DFT results

compound & theory & remark & result \\
\hline
Hf2Si/Si(110), with interfacial Al & r2SCAN & - & interface energy 0.94 J/m² \\
NiAl(110) on ZrO2(001) (baddeleyite structure) & r2SCAN+rVV10 & - & spacing 1.54 Å \\
CaPtO3(010) with a SrH2(001) overlayer & r2SCAN+rVV10 & - & work of separation 2.61 J/m²; shortest distance across 1.57 Å; interface dipole -2.48 eV \\
trigonal La2O3(01-11) with a MnIr(110) overlayer & r2SCAN+rVV10 & this method failed a lab check: work of separation & work of separation 1.50 J/m² \\
film of largely disordered BeMo on a-HfO2, with 4.5 O/nm² at the interface & r2SCAN & a learned potential made the glass; this method failed its lab check & effective work function 4.022 eV \\
Pm-3m TiRu(100) on I4/mcm RbN3(001) & r2SCAN+rVV10 with HSE06 band edges & this method failed a lab check: a barrier's change between two metals on one substrate & electron barrier 2.46 eV; hole barrier 3.10 eV \\
cubic GaN(110) with a SrPd2(110) overlayer & r2SCAN+rVV10 & - & shortest distance across 2.23 Å; interface dipole -0.85 eV \\
ilmenite-type CaSnO3(0001) with a MnPt(101) overlayer & r2SCAN+rVV10 & - & shortest distance across 2.38 Å; interface dipole 4.25 eV \\